Computed values

When Tb(CH3ON)2(HCO2)3 in C2 is calculated with r2SCAN shifted to the HSE06 gap, the refractive index in the long-wavelength limit is 1.60, the high-frequency dielectric constant is 2.57, the index of refraction at 589 nm is 1.62, the long-wavelength birefringence is 0.040, the birefringence at 589 nm is 0.042 and the Abbe number is 51.
We ran r2SCAN shifted to the HSE06 gap on Ag2 Ge1 O6 Te1 in P-31c and found that its refractive index in the long-wavelength limit is 2.03, its high-frequency dielectric constant is 4.14, its index of refraction at 589 nm is 2.11, its long-wavelength birefringence is 0.033, its birefringence at 589 nm is 0.071 and its direct-transition absorption onset at α = 1 × 10⁴ cm⁻¹ is 2.56 eV.
When the rubidium uranium plutonium oxide Rb2U3PuO12 in R-3m is calculated with r2SCAN shifted to the HSE06 gap, the refractive index in the long-wavelength limit is 1.92, the high-frequency dielectric constant is 3.70, the index of refraction at 589 nm is 1.98, the long-wavelength birefringence is 0.054, the birefringence at 589 nm is 0.059 and the Abbe number is 23.
We ran r2SCAN shifted to the HSE06 gap on NdP5O14 (neodymium ultraphosphate) in P2_1/c and found that its refractive index in the long-wavelength limit is 1.61, its high-frequency dielectric constant is 2.58, its index of refraction at 589 nm is 1.62, its long-wavelength birefringence is 0.022, its birefringence at 589 nm is 0.023 and its Abbe number is 79. Experiment gives it a refractive index of 1.62 (single crystal).